Formula	Symmetry	Theory	Result	experiment
δ′-Ti2N	-	r2SCAN	electron phonon coupling lambda 0.34; three lowest branches share of lambda 41 %; superconducting temperature 0.00 K; superconducting temperature anisotropic 0.13 K; Sommerfeld coefficient with phonon enhancement 3.9 mJ/(K² mol of formula units); states of both spins at Fermi level 0.41 per eV per atom	-
tetragonal Sc2MgRh4In	P4/mmm	r2SCAN	electron phonon coupling lambda 0.12; three lowest branches share of lambda 21 %; superconducting temperature 0.00 K; superconducting temperature anisotropic 0.00 K; Sommerfeld coefficient with phonon enhancement 6.8 mJ/(K² mol of formula units); states of both spins at Fermi level 0.32 per eV per atom	-
tetragonal Ta4Nb4Ru	I4/mmm	PBEsol + SOC	electron phonon coupling lambda 0.61; three lowest branches share of lambda 19 %; superconducting temperature 2.9 K; superconducting temperature anisotropic 3.0 K; superconducting temperature by McMillan's formula 3.2 K; superconducting temperature by Allen and Dynes formula 3.3 K	-
YIr3B2	P6/mmm	PBEsol + SOC	electron phonon coupling lambda 0.83; three lowest branches share of lambda 62 %; superconducting temperature 4.5 K; superconducting temperature anisotropic 5.3 K; superconducting temperature by McMillan's formula 5.1 K; superconducting temperature by Allen and Dynes formula 5.3 K	-
LuNi2Ge2	I4/mmm	r2SCAN	electron phonon coupling lambda 0.47; three lowest branches share of lambda 43 %; superconducting temperature 0.67 K; superconducting temperature anisotropic 0.78 K; superconducting temperature by McMillan's formula 0.78 K; superconducting temperature by Allen and Dynes formula 0.80 K	-
rock-salt LaS	Fm-3m	r2SCAN	electron phonon coupling lambda 0.41; three lowest branches share of lambda 78 %; superconducting temperature 0.34 K; superconducting temperature anisotropic 0.38 K; superconducting temperature by McMillan's formula 0.38 K; superconducting temperature by Allen and Dynes formula 0.39 K	superconducting temperature 0.87 K (NaCl type)
Cu3Au-type MnNi3	-	PBEsol	electron phonon coupling lambda (carriers by spin, minority) 0.20; transport electron phonon coupling (carriers by spin, minority) 0.23	-
tetragonal Mg3Pt2Au	P4/mmm	r2SCAN	electron phonon coupling lambda 0.22; three lowest branches share of lambda 52 %; superconducting temperature 0.00 K; superconducting temperature anisotropic 0.00 K; Sommerfeld coefficient with phonon enhancement 4.1 mJ/(K² mol of formula units); states of both spins at Fermi level 0.24 per eV per atom	-
hexagonal SmPdTl	P-62m	r2SCAN	electron phonon coupling lambda 0.50; three lowest branches share of lambda 24 %; superconducting temperature without 4f moments 0.65 K; superconducting temperature anisotropic without 4f moments 0.68 K; superconducting temperature by McMillan's formula without 4f moments 0.75 K; superconducting temperature by Allen and Dynes formula without 4f moments 0.76 K	-
rhombohedral In3Te4	R-3m	PBEsol + SOC	electron phonon coupling lambda 0.42; three lowest branches share of lambda 24 %; superconducting temperature 0.18 K; superconducting temperature anisotropic 0.19 K; superconducting temperature by McMillan's formula 0.21 K; superconducting temperature by Allen and Dynes formula 0.21 K	superconducting temperature 1.25 K
tetragonal NdIrSi3	I4mm	r2SCAN	electron phonon coupling lambda 0.44; three lowest branches share of lambda 22 %; superconducting temperature without 4f moments 0.71 K; superconducting temperature anisotropic without 4f moments 0.79 K; superconducting temperature by McMillan's formula without 4f moments 0.85 K; superconducting temperature by Allen and Dynes formula without 4f moments 0.87 K	-
NaAu2	Fd-3m	PBEsol + SOC	electron phonon coupling lambda 0.23; three lowest branches share of lambda 35 %; superconducting temperature 0.00 K; superconducting temperature anisotropic 0.00 K; Sommerfeld coefficient with phonon enhancement 2.2 mJ/(K² mol of formula units); states of both spins at Fermi level 0.25 per eV per atom	-
tetragonal Y2Au2In	P4/mbm	r2SCAN	electron phonon coupling lambda 0.59; three lowest branches share of lambda 27 %; superconducting temperature 1.2 K; superconducting temperature anisotropic 1.5 K; superconducting temperature by McMillan's formula 1.4 K; superconducting temperature by Allen and Dynes formula 1.5 K	-
half-Heusler MgNiSb	F-43m	r2SCAN	electron phonon coupling lambda 0.27; three lowest branches share of lambda 39 %; superconducting temperature 0.00 K; superconducting temperature anisotropic 0.00 K; Sommerfeld coefficient with phonon enhancement 4.3 mJ/(K² mol of formula units); states of both spins at Fermi level 0.47 per eV per atom	-
orthorhombic LaNi2Al3	Cmcm	r2SCAN	electron phonon coupling lambda 0.22; three lowest branches share of lambda 21 %; superconducting temperature 0.00 K; superconducting temperature anisotropic 0.00 K; Sommerfeld coefficient with phonon enhancement 7.4 mJ/(K² mol of formula units); states of both spins at Fermi level 0.43 per eV per atom	-
rhombohedral Pt3Te2	R32	PBEsol + SOC	electron phonon coupling lambda 0.25; three lowest branches share of lambda 34 %; superconducting temperature 0.00 K; superconducting temperature anisotropic 0.00 K; Sommerfeld coefficient with phonon enhancement 4.9 mJ/(K² mol of formula units); states of both spins at Fermi level 0.33 per eV per atom	-